Simulation summary

Calculations on C15H15I2NO4S2 (space group No. 2) with r²SCAN+rVV10 yield a convex hull distance ΔE_hull of 325 meV atom⁻¹, a cohesive energy of 4.62 eV/atom, a ρ_calc of 2.27 g/cc and a heat of formation with spin-orbit effects included of -0.110 eV/atom.
With r²SCAN+rVV10, we obtain for cuprous aluminum chloride (space group No. 33) a splitting of the top two valence bands of 0.00 eV.
Calculations on AgCs2O4Pd (space group No. 38) with DFT (r2SCAN) yield a convex hull distance ΔE_hull of 42 meV atom⁻¹, a cohesive energy of 3.30 eV/atom and a ρ_calc of 4.68 g/cc.
With DFT (r2SCAN), we obtain for CaPtY2 (space group No. 63) a DOS(E_F) (with SOC) of 0.98 per eV per atom and a cohesion energy calculated with SO coupling of 4.50 eV/atom.
With DFT (r2SCAN), we obtain for LaYNiPt (space group Amm2) a spectral width of the hyperbolic regime of 0.00 eV and an average interband contribution to Im(ε) in the 800–2500 nm range of 29.
With DFT (r2SCAN), we obtain for O4Pd2Y (space group No. 88) an electric field gradient (EFG) V_zz at yttrium nuclei of 2.87 ×10²¹ V/m², an Y quadrupolar asymmetry parameter η_Q of 0.00, an electric field gradient (EFG) V_zz at oxygen nuclei of -9.99 ×10²¹ V/m², an O quadrupolar asymmetry parameter η_Q of 0.51, a magnitude of C_Q(O) of 6.19 MHz and a frequency of the uppermost O NQR line of 1.77 MHz.
With DFT (r2SCAN), we obtain for Cu3Mo2O10 (space group No. 14) a second-order elastic constant C11 of 38.9 GPa, a second-order elastic constant C12 of 22.8 GPa, a second-order elastic constant C13 of 20.5 GPa, a second-order elastic constant C22 of 58.5 GPa, a second-order elastic constant C23 of 20.9 GPa and a second-order elastic constant C33 of 138 GPa.
With DFT (r2SCAN), we obtain for CaYPtCu (space group Amm2) a PDOS(E_F) of calcium 3d orbitals per eV per atom of Ca of 0.52, a PDOS(E_F) of yttrium 4d orbitals per eV per atom of Y of 1.09, a PDOS(E_F) of platinum 5d orbitals per eV per atom of Pt of 0.16 and a PDOS(E_F) of copper 3d orbitals per eV per atom of Cu of 0.079.